Simulation summary

a-SiO2 (4.1 OH/nm²), reaction [C5H9O2]* + Ru(tmm)(CO)3 → [C5H9O2]Ru(tmm)(CO)2* + CO (Ru(tmm)(CO)3 = tricarbonyl(trimethylenemethane)ruthenium) at a full inhibitor layer of pivalic acid (bound by tBuCOOH + OH* → C5H9O2* + H2O; 2.8 per nm²), 1.45 nm² of surface per supercell by r2SCAN+rVV10 (remark: an unconfirmed saddle; one patch of a glass that a learned potential made; the slab has a lower form) → net Bader charge of the reacting O atom at the TS -1.24 e, net Bader charge of the reacting Ru atom at the TS 0.88 e, net Bader charge of the reacting C atom at the TS 1.15 e